Calculated properties

According to HSE, δ-Pd2Al3 (remark: without LO-TO splitting) has a highest zone-center phonon of 334 cm⁻¹.
According to EAM (force field), L1₂-ordered Pd3Ag (-1.5% biaxial strain in the (001) plane) (remark: without LO-TO splitting) has a highest zone-center phonon of 211 cm⁻¹.
At the r²SCAN level, SnGeSiO6 in P312 (-1.5% biaxial strain in the (0001) plane) (remark: without LO-TO splitting) shows a highest zone-center phonon of 805 cm⁻¹.
At the CHGNet 0.3.0 (machine-learned potential) level, LaMn2Si2 in I4/mmm (remark: without LO-TO splitting) shows a highest zone-center phonon of 270 cm⁻¹.